ordered Mg0.5Zn0.5Te (space group Pnma) was studied in PET-OMat-S (machine-learned potential), where its cell volume per atom equals 37 Å^3/atom.
Substitutional Cu on the Mg site (Cu_Mg) in MgHfAl2 (space group P4/mmm) (1-in-8 replacement) was studied in PET-OMat-S (machine-learned potential), where its ΔE_sub equals -0.3 eV.
Within DFT-r2SCAN, substitutional Ag on the Cu site (Ag_Cu) in HgBa2CuO4 (space group P4/mmm) (1-in-4 replacement) is found to have a lattice constant a of 3.949 Å, a c-axis lattice parameter of 9.600 Å, an average distance from the dopant site to its 4 nearest neighbors of 2.093 Å and an atomic volume change ΔΩ/Ω_0 of 2.612 %.
Within LMBJ, ordered K0.5Na0.5TaO3 (space group Fm-3m) is found to have a computed max. energy gap near E_F of 3.863 eV and a computed E_gap (HOMO-LUMO) of 3.863 eV.
CuBSSe (space group I212121) was studied in DFT-PBEsol, where its cell volume per atom equals 15 Å^3/atom.
Within SOGGA11, MgSc2Al9 (space group P4/mmm) is found to have an average DOS within approximately ±0.4 eV of the Fermi level of 0.372 states/eV per atom.
Within PET-OMat-S (machine-learned potential), GaAl3BAs5(010) surface (space group Imm2) (7.7 Å slab) is found to have a surface energy σ of 0.6 J m-2.
Within SevenNet-0 (machine-learned potential), a neutral Ge vacancy (V_Ge) (9-fold site) in Ca5Ge3H (space group I4/mcm) (36-atom supercell, referenced to the pure elements) is found to have a formation enthalpy of 1.4 eV.